First-principles data

| Compound | Case | Method | Remark | Trap level Et(+2/+1) referenced to EV of orthorhombic Hf0.5Zr0.5O2 [eV] | Trap level Et(+1/0) referenced to EV of orthorhombic Hf0.5Zr0.5O2 [eV] |
|---|---|---|---|---|---|
| V_O near the interface of orthorhombic Hf0.5Zr0.5O2 with its (100) face on amorphous SiO2 | offset 0.7 Å from interface no. 1 toward the interior of the orthorhombic Hf0.5Zr0.5O2 | TASK | one site in one model; the same calculation in HSE06 missed its lab check | 3.89 | 4.46 |